Within PET-OMat-S (machine-learned potential), Pb substituting for Cr in PdCr2Te4 in I41/amd (1 in 8) is found to have a substitution energy of 0.5 eV.

Within r2SCAN+SOC, Hf substituting for Zr (8-fold site) in ZrNiCuAl in P-6m2 (1 in 8) is found to have a substitution energy of 0.0 eV.

Te incorporated on the Se sublattice (TeSe) (site 2 of 2) in SnCdCu2SSe3 in Cm (1 in every 12 substituted) was studied in HSE06, where its substitution energy equals 0.5 eV.

Within r2SCAN+D3(BJ)-ATM, Ge incorporated on the B sublattice (GeB) in Sr3B2O6 in R-3c (1 in every 8 substituted) is found to have a substitution energy of 4.2 eV.

Within PBEsol, Zn incorporated on the Mg sublattice (ZnMg) (next to 7 Ag, 4 Mg and 3 Pd) in Ag3Pd2Mg4 in P-3m1 (1 in every 16 substituted) is found to have a substitution energy of 0.3 eV.

Within PBEsol, Na incorporated on the Ca sublattice (NaCa) in NiRuCaSi2 in I-4m2 (1 in every 5 substituted) is found to have a substitution energy of 1.8 eV.

Within TM, Au incorporated on the Ag sublattice (AuAg) (site 2 of 2) in Al5Ag in P3m1 (1 in every 8 substituted) (remark: doubtful: it includes the strain energy of another functional's geometry) is found to have a substitution energy of -0.4 eV.

Within LDA, Pb substituting for Ga (site 1 of 6) in InGa6P7 in R3m (1 in 18) (remark: doubtful: it includes the strain energy of another functional's geometry) is found to have a substitution energy of 2.1 eV.

Within r2SCAN+SOC, La incorporated on the Sr sublattice (LaSr) (12-fold site) in Sr3Ba11 in C2/m (1 in every 6 substituted) (remark: doubtful: it includes the strain energy of another functional's geometry) is found to have a substitution energy of 0.6 eV.

Within MACE-MPA-0 (machine-learned potential), Zn incorporated on the In sublattice (ZnIn) (site 2 of 2) in InCo in P6/mmm (1 in every 18 substituted) is found to have a substitution energy of 0.0 eV.

Ga incorporated on the Si sublattice (GaSi) (9-fold site) in Rh6BaSi4 in P-6m2 (1 in every 12 substituted) was studied in optB88-vdW (remark: doubtful: it includes the strain energy of another functional's geometry), where its substitution energy equals 0.9 eV.

Within rVV10, Ge incorporated on the Sb sublattice (GeSb) in SbSeCl in R-3m (1 in every 8 substituted) is found to have a substitution energy of 0.5 eV.

Be incorporated on the Mg sublattice (BeMg) in antifluorite Mg2Ge (1 in every 32 substituted) was studied in mBEEF, where its substitution energy equals 1.3 eV.

Within LDA, Rh incorporated on the Sn sublattice (RhSn) in rutile SnO2 in P4_2/mnm (1 in every 16 substituted) (remark: doubtful: it includes the strain energy of another functional's geometry) is found to have a substitution energy of 3.5 eV.

Within PBEsol+D3, Bi incorporated on the Ga sublattice (BiGa) in Ga2Se2Te in I4_1md (1 in every 16 substituted) (remark: doubtful: it includes the strain energy of another functional's geometry) is found to have a substitution energy of 1.6 eV.

Within PET-MAD-S 1.6 (machine-learned potential), As incorporated on the Ge sublattice (AsGe) (next to 4 Si) in SiGe in P-4m2 (1 in every 32 substituted) is found to have a substitution energy of 0.2 eV.

Li incorporated on the Si sublattice (LiSi) in Heusler Fe2MnSi (1 in every 8 substituted) was studied in PBEsol, where its substitution energy equals 2.5 eV.

Within PBEsol, Zn incorporated on the Mn sublattice (ZnMn) in AlMn in Pm-3m (1 in every 16 substituted) is found to have a substitution energy of 0.6 eV.

Br incorporated on the Se sublattice (BrSe) (site 2 of 4) in GaIn2Se2S in P3m1 (1 in every 16 substituted) was studied in rVV10, where its substitution energy equals 0.4 eV.

Within PBEsol, Sn incorporated on the Ti sublattice (SnTi) (7-fold site) in Ti5Se4 in I4/m (1 in every 15 substituted) is found to have a substitution energy of 3.0 eV.

Cl incorporated on the C sublattice (ClC) (2-fold site) in Mg2C3 in P2_1/c (1 in every 18 substituted) was studied in PBEsol, where its substitution energy equals 4.5 eV.

Within r2SCAN+rVV10+SOC, Y incorporated on the Sc sublattice (YSc) (next to 1 Fe, 6 Sc and 7 Zn) in Zn5FeSc6 in C2/m (1 in every 12 substituted) is found to have a substitution energy of 0.3 eV.

Within PET-OMat-S (machine-learned potential), Se incorporated on the I sublattice (SeI) (site 2 of 2) in a sheet of Bi2STeI2 (1 in every 12 substituted) is found to have a substitution energy of 0.7 eV.

Within r2SCAN+rVV10, Mn incorporated on the Ni sublattice (MnNi) in γ-Ni2SiO4 (1 in every 8 substituted) is found to have a substitution energy of -1.4 eV.

Within r2SCAN, P substituting for O in ScOF in Pnma (1 in 16) is found to have a substitution energy of 9.0 eV.

Br incorporated on the Cl sublattice (BrCl) (site 2 of 3) in beta-Y2NCl3 (1 in every 18 substituted) was studied in HSE06 (remark: doubtful: it includes the strain energy of another functional's geometry), where its substitution energy equals 0.5 eV.

I incorporated on the Te sublattice (ITe) (next to 4 Tl and 2 Zr) in ZrTl4Te4 in C2/m (1 in every 12 substituted) was studied in HSE06, where its substitution energy equals 0.2 eV.

Al incorporated on the Ag sublattice (AlAg) in CuAl2-type In2Ag (1 in every 8 substituted) was studied in r2SCAN+rVV10, where its substitution energy equals 0.2 eV.

Se incorporated on the Te sublattice (SeTe) in Y4C2Te in P2_1/m (1 in every 4 substituted) was studied in PBEsol, where its substitution energy equals -0.8 eV.

K incorporated on the Eu sublattice (KEu) in Ag5Eu in P6/mmm (1 in every 6 substituted) was studied in PBEsol, where its substitution energy equals 1.3 eV.

Within BLYP+D3, Sb incorporated on the P sublattice (SbP) in Ca4PBr5 in C2/m (1 in every 4 substituted) (remark: doubtful: it includes the strain energy of another functional's geometry) is found to have a substitution energy of 1.0 eV.

Within HSE06, Se incorporated on the S sublattice (SeS) (5-fold site) in In3S4 in P-1 (1 in every 20 substituted) is found to have a substitution energy of 0.0 eV.